First-principles data

A film with its surfaces parallel to the (001) planes of Hf1 Si1 (about 8 Å thick, with Zr for the outermost Hf) was studied in DFT-PBEsol, where its workfunction equals 3.91 eV. Within DFT-PBEsol, the (110) face of Cu1 Mg1 Sc1 Zn1 (space group F-43m, no. 216) (4.5 Å film) is found to have a workfunction of 3.99 eV. The (001) face of ε-FeSi-type NiSi (4.5 Å film) was studied in optPBE-vdW, where its workfunction equals 4.92 eV. Measurements on NiSi (Pnma) find a work function of 4.82 eV. The (010) face of Ir1 Pd1 Si2 (space group Pmc21, no. 26) (18.2 Å film) was studied in DFT-r2SCAN (remark: doubtful), where its workfunction equals 4.31 eV. The (001) surface of ZrTiN (space group C2/m) (9.9 Å film) was studied in DFT-r2SCAN, where its workfunction equals 3.82 eV. The (111) face of Br6 Cs2 W1 (space group Fm-3m, no. 225) (18.3 Å film) was studied in LDA+SOC, where its workfunction equals 4.35 eV. The (110) face of C2 Nb1 Ti1 (space group P4/mmm, no. 123) (6.6 Å film) was studied in DFT-PBEsol, where its workfunction equals 3.77 eV. The (110) face of NbO-type WN (3.9 Å film) was studied in DFT-HSE06 (remark: doubtful), where its workfunction equals 3.71 eV. Experiment gives WN (phase not stated) a work function of 5 eV. Within DFT-PBEsol, the (10-10) surface of CaIrSn (space group P-62m) (18.6 Å film) is found to have a workfunction of 3.00 eV. Within DFT-PBEsol, the (11-20) surface of Zr3C2 (space group R-3m) (9.9 Å film) is found to have a workfunction of 3.12 eV. The (11-20) surface of SrGa5 (space group P6/mmm) (6.8 Å film) was studied in HSEsol, where its workfunction equals 3.59 eV. The (001) face of Mo1 Nb2 (space group I4/mmm, no. 139) (4.9 Å film) was studied in WC, where its workfunction equals 3.66 eV. Within DFT-PBEsol, a film with its surfaces parallel to the (001) planes of Au1 Pd3 Sn1 (about 9 Å thick (on the ordered crystal's own axes), with Ag for the outermost Sn) is found to have a workfunction of 5.17 eV. Within DFT-HSE06, the (100) face of Ag4 Cu3 (space group C2/m, no. 12) (9.4 Å film) is found to have a workfunction of 4.30 eV. Within r2SCAN-L, a 2D sheet of Pb1 Se2 Zn1 (space group P63mc, no. 186) (3 layers) (remark: doubtful) is found to have a workfunction of 2.57 eV. The (001) face of Mo2 Nb1 V6 (space group C2/m, no. 12) (8.7 Å film) was studied in DFT-HSE06, where its workfunction equals 3.67 eV.